Computed values

| compound | system | theory | remark | lower end of the band's harmonic frequency range [cm⁻¹] | maximum harmonic wavenumber among the band's modes [cm⁻¹] |
|---|---|---|---|---|---|
| hydroxylated α-cristobalite SiO2(101) (single silanols, 4.9 OH/nm²) | band of the Si-O stretch of OH bonded to Si (mixed with the motion of the slab's own bonds; bend of OH bonded to Si; the higher in wavenumber of 2 such; 6 modes per cell) at the reacting site after the step Zr-O-H* + HfCl4 → Zr-O-HfCl3* + HCl (earlier: ZrCl4 binds at O-H and loses Cl as HCl, then H2O replaces the grafted group's Cl with OH, releasing HCl (three times)), cell area 1.6 nm² | r2SCAN+rVV10 | such values missed their lab check in r2SCAN+rVV10; the product may have lower forms | 953 | 998 |
| hydroxylated α-Al2O3(0001) (15.3 bridging OH/nm²) | band of the bend of OH bonded to two Al (the 3rd highest in wavenumber of 3 such; 2 modes per cell) at the reacting site after the step O-H* + SiPh(OMe)3 → O-SiPh(OMe)2* + MeOH, cell area 1.4 nm² | r2SCAN+rVV10 | such values missed their lab check in r2SCAN+rVV10; the product may have lower forms | 849 | 855 |